Calculated properties

MEAM (force field) gives tetragonal CoPt8 (I4/mmm) ((001) in-plane biaxial strain of +1.5%) a lowest optical phonon at the zone centre (negative if imaginary) of 90.99 cm⁻¹.